Q: What does HSE06 give for francium astatide in Pm3̄m, cubic?
A: The average volume per atom is 55.4 Å^3/atom.

Task: estimate the MS-B86bl result for a neutral vacancy on the Lu sublattice in Bi₂Cs₂Lu₂S in I4/mmm, tetragonal (35-atom cell, μ_i = μ_i(pure element)) (remark: doubtful: it includes the strain energy of another functional's geometry).
Answer: formation enthalpy 2.63 eV

Task: estimate the AM05 result for GeHfSiTa₂ in Pmc2₁, orthorhombic (remark: doubtful: it includes the strain energy of another functional's geometry).
Answer: ΔH_f -0.62 eV atom⁻¹

Task: estimate the HSE06 result for the (110) surface of TiTa4Nb5 in P4/mmm (9.3 Å film).
Answer: theoretical band gap 0.00 eV

Task: estimate the vdW-DF-cx result for Ga substituting for Cd in Cs2Cd2AsBi in P4mm (1 in 8).
Answer: N(E) within ~0.4 eV of E_F 0.125 states/eV per atom

Q: What does HSE06 give for Ag₂BaSSe₃V in P1, triclinic?
A: The net magnetization is 0.13 μ_B/atom.

Q: What does MS0 give for a neutral Sc vacancy (site 1 of 3) in Sc2Rh3Ga in P-3m1 (36-atom cell, from the pure elements) (remark: doubtful: it includes the strain energy of another functional's geometry)?
A: The formation enthalpy is 4.00 eV.

Q: What does r2SCAN give for AgAuSc(100) in P4/nmm, tetragonal (film 3.5 angstroms in thickness)?
A: The N(E) within ~0.2 eV of E_F is 0.841 states/eV per atom.